Simulation summary

We ran PET-OMat-S (machine-learned potential) on ordered Mg0.25Zn0.75S in P3m1 (on the lattice of MgCd3S4) (remark: without LO-TO splitting) and found that its highest-frequency Γ mode without LO–TO splitting is 297 1/cm.

When SnCdNa2S4 in I-4 (+1.12% shear strain between [110] and [001]) is calculated with WC, the computed smallest valence-to-conduction band gap at the same k-point is 1.891 eV.

When AlSc3O6 in R-3 is calculated with r2SCAN+D3(BJ), the hole effective mass (harmonic mean over directions) is 2.002 m_e.

When NbCu in P4/mmm is calculated with PET-OMat-S (machine-learned potential), the cell volume per atom is 15.2 Å3/atom.